Computed values

Compound	Symmetry	Case	Theory	Remark	Result
Rh	Fm-3m	in compression along [100], other stresses relaxed	DFT-r2SCAN	not checked against measurements; approximate; only a few wavevectors were tested	true stress at the first instability (by a soft phonon) 30.2 GPa; engineering compressive strain at the first instability 10.6 %
Ir	Fm-3m	under a constant hydrostatic tension of 2 GPa, in shear on (111) along [11-2], other stresses relaxed, stress and strain counted from the hydrostatic state	DFT-r2SCAN	not checked against measurements; approximate; only a few wavevectors were tested	true stress at the first instability (by a soft phonon) 18.0 GPa; engineering shear strain at the first instability 10.9 %
nickel monoaluminide	Pm-3m	stretched along [111] with all other stress components relaxed to a constant 2 GPa hydrostatic tension, stress and strain in excess of their hydrostatic values	DFT-r2SCAN	not checked against measurements; approximate; only a few wavevectors were tested	true stress at the first instability (by a soft phonon) 21.4 GPa; engineering tensile strain at the first instability 12.0 %
tantalum metal	Im-3m	stretched along [111] with all other stress components relaxed to a constant 8 GPa hydrostatic pressure, stress and strain in excess of their hydrostatic values	DFT-r2SCAN	not checked against measurements; approximate; only a few wavevectors were tested	true stress at the first instability (by a soft phonon) 25.4 GPa; engineering tensile strain at the first instability 20.3 %
C	Fd-3m	in tension along [110], other stresses relaxed	DFT-r2SCAN	not checked against measurements; approximate; only a few wavevectors were tested	true stress at the first instability (an elastic one) 117.4 GPa; engineering tensile strain at the first instability 19.6 %
molybdenum	Im-3m	uniaxial strain ⊥ (100), zero transverse strain	DFT-r2SCAN	not checked against measurements; approximate; only a few wavevectors were tested	true stress at the first instability (by a soft phonon) 38.8 GPa; engineering tensile strain at the first instability 11.8 %
tungsten silicide	I4/mmm	C11b phase, (110) equibiaxial tensile strain, relaxed along the plane normal	DFT-r2SCAN	not checked against measurements; approximate; only a few wavevectors were tested	true stress at the first instability (by a soft phonon) 31.8 GPa; engineering biaxial strain at the first instability 8.7 %
TaN	P-6m2	WC-type structure, in biaxial tension in (0001), equal strains in the plane, free along its normal	DFT-r2SCAN	not checked against measurements; approximate; only a few wavevectors were tested	true stress at the first instability (by a soft phonon) 65.9 GPa; engineering biaxial strain at the first instability 15.2 %
titanium monoaluminide	P4/mmm	L10 structure, in tension along [001], other stresses relaxed	DFT-r2SCAN	not checked against measurements; approximate; only a few wavevectors were tested	true stress at the first instability (an elastic one) 22.1 GPa; engineering tensile strain at the first instability 18.9 %
aluminium	Fm-3m	(110) biaxial tension, equal in-plane strains, zero out-of-plane normal stress	DFT-r2SCAN	not checked against measurements; approximate; only a few wavevectors were tested	true stress at the first instability (by a soft phonon) 11.7 GPa; engineering biaxial strain at the first instability 12.3 %
gold	Fm-3m	(110)[001] shear loading, all other σij = 0	DFT-r2SCAN	not checked against measurements; approximate; only a few wavevectors were tested	true stress at the first instability (an elastic one) 1.56 GPa; engineering shear strain at the first instability 7.3 %
RuAl	Pm-3m	in tension along [111], other stresses relaxed	DFT-r2SCAN	not checked against measurements; run without spin, though a magnetic state lies lower at the highest stress; approximate; only a few wavevectors were tested	true stress at the first instability (by a soft phonon) 23.8 GPa; engineering tensile strain at the first instability 14.0 %
titanium mononitride	Fm-3m	under hydrostatic tension	DFT-r2SCAN	not checked against measurements; run without spin, though a magnetic state lies lower at the highest stress; approximate; only a few wavevectors were tested	true stress at the first instability (by a soft phonon) 30.6 GPa; engineering mean linear strain at the first instability 4.8 %
moly disilicide	I4/mmm	C11b phase, (110) equibiaxial tensile strain, relaxed along the plane normal	DFT-r2SCAN	not checked against measurements; approximate; only a few wavevectors were tested	true stress at the first instability (by a soft phonon) 29.6 GPa; engineering biaxial strain at the first instability 8.6 %
indium(III) phosphide	F-43m	(111)[-1-12] shear loading, all other σij = 0	DFT-r2SCAN	not checked against measurements; approximate; only a few wavevectors were tested	true stress at the first instability (an elastic one) 8.66 GPa; engineering shear strain at the first instability 28.8 %
wolfram	Im-3m	(112)[11-1] shear loading, all other σij = 0	DFT-r2SCAN	not checked against measurements; approximate; only a few wavevectors were tested	true stress at the first instability (an elastic one) 26.5 GPa; engineering shear strain at the first instability 29.7 %
gallium(III) nitride	P6_3mc	wurtzite phase, under uniaxial compressive stress in the [2-1-10] direction	DFT-r2SCAN	not checked against measurements; approximate; only a few wavevectors were tested	true stress at the first instability (an elastic one) 65.8 GPa; engineering compressive strain at the first instability 15.4 %
cobalt disilicide	Fm-3m	fluorite structure, equibiaxial tensile strain in the (110) plane, relaxed along the plane normal	DFT-r2SCAN	not checked against measurements; approximate; only a few wavevectors were tested	true stress at the first instability (by a soft phonon) 9.64 GPa; engineering biaxial strain at the first instability 4.2 %
lithium metatantalate	R3c	LiNbO3 prototype, [10-11] tensile loading, all other stresses zero	DFT-r2SCAN	not checked against measurements; approximate; only a few wavevectors were tested	true stress at the first instability (an elastic one) 14.2 GPa; engineering tensile strain at the first instability 12.5 %
tantalum monocarbide	Fm-3m	tensile loading in the [100] direction, uniaxial stress state	DFT-r2SCAN	not checked against measurements; approximate; only a few wavevectors were tested	true stress at the first instability (by a soft phonon) 26.8 GPa; engineering tensile strain at the first instability 5.0 %
aluminium nitride	P6_3mc	WZ, uniaxial strain ⊥ (11-20), laterally clamped	DFT-r2SCAN	not checked against measurements; approximate; only a few wavevectors were tested	true stress at the first instability (an elastic one) 50.8 GPa; engineering tensile strain at the first instability 23.6 %
Pt	Fm-3m	in shear on (001) along [110], other stresses relaxed	DFT-r2SCAN	not checked against measurements; a lower, probably false magnetic state was set aside; approximate; only a few wavevectors were tested	true stress at the first instability (an elastic one) 2.38 GPa; engineering shear strain at the first instability 5.3 %
Nb	Im-3m	in tension along [100], other stresses relaxed	DFT-r2SCAN	not checked against measurements; approximate; only a few wavevectors were tested	true stress at the first instability (an elastic one) 7.36 GPa; engineering tensile strain at the first instability 5.0 %
titanium disilicide	Fddd	C54 structure, axes b < a < c, in biaxial tension in (010), equal strains in the plane, free along its normal	DFT-r2SCAN	not checked against measurements; approximate; only a few wavevectors were tested	true stress at the first instability (an elastic one) 19.8 GPa; engineering biaxial strain at the first instability 9.8 %
aluminium oxide	R-3c	corundum structure, uniaxial tension along [0001], all other stress components relaxed	DFT-r2SCAN	not checked against measurements; approximate; only a few wavevectors were tested	true stress at the first instability (an elastic one) 56.9 GPa; engineering tensile strain at the first instability 13.9 %
silicon dioxide	P3_121	α-quartz prototype, biaxial tensile loading, εxx = εyy, σzz = 0, z ⊥ (11-20)	DFT-r2SCAN	not checked against measurements; approximate; only a few wavevectors were tested	true stress at the first instability (an elastic one) 41.2 GPa; engineering biaxial strain at the first instability 24.2 %
Ga2O3	C2/m	β-gallia-type structure, axes b < c < a, β = 104°, in tension along [010], other stresses relaxed	DFT-r2SCAN	not checked against measurements; approximate; only a few wavevectors were tested	true stress at the first instability (an elastic one) 18.1 GPa; engineering tensile strain at the first instability 8.5 %